Task: estimate the r2SCAN result for AlMn₂TiC₂ (P6₃/mmc).
Answer: electrons per atom (filled shells, C 2p) 3.3 and band centre from the Fermi level (filled shells, C 2p) -4.55 eV